With HSE06 hybrid DFT, we obtain for In$_{2}$SiGeO$_{6}$ (P31m) an atomic volume of 14.1 Å3/atom. Calculations on SrPtWO$_{6}$ (strontium platinum tungsten oxide) (P312) (at the lattice parameters of BaPtWO$_{6}$) with r2SCAN meta-GGA yield a static k value of 16.8. Calculations on B$_{5}$N$_{2}$P$_{2}$As (I$\bar{4}$m2) (-1% strain applied along the [001] axis) with r2SCAN meta-GGA yield a frequency of the lowest Γ-point optical mode (negative values denote imaginary frequencies) of 169.2 cm-1. With DFT (PBEsol), we obtain for Ca6SeTe2S3 (C2) a m$_{h}$* (harmonic average over directions) of 0.382 m0, a G$_{VRH}$ of 33.13 GPa, a Young's modulus E in the Hill approximation of 81.60 GPa, a highest Γ-point phonon frequency of the simulation cell of 260.5 cm-1, an energy relative to the composition-weighted average of Ca$_{6}$SeTe$_{5}$ and Ca$_{6}$SeS$_{5}$ in their C2/m forms of 44.95 meV atom⁻¹ and a Poisson's ratio (Hill) of 0.231. With DFT (PBEsol), we obtain for TiCu$_{2}$Si (titanium copper silicide) (F$\bar{4}$3m) a frequency of the lowest Γ-point optical mode (negative values denote imaginary frequencies) of 171.1 cm-1, an electron-phonon mass enhancement parameter λ of 0.676 and an electron mean free path at room temperature of 3.517 nm. With DFT (PBEsol), we obtain for TiVN (P4/nmm) an electron-phonon resistivity at 300 K of 15.0 uOhm cm. Calculations on Al5P2Sb3 (I-4m2) with DFT-LDA yield a theoretical energy band gap of 0.68 eV. Calculations on Sr2YScPt4Zn2 (C222) with r2SCAN meta-GGA yield a density of states N(E) averaged over approximately E$_{F}$ ± 0.4 eV of 0.513 states/eV per atom, a highest Γ-point phonon frequency of the simulation cell of 238.5 cm-1 and an energy relative to the composition-weighted average of SrScPt$_{2}$Zn and SrYPt$_{2}$Zn in their I$\bar{4}$m2 forms of 3.053 meV atom⁻¹.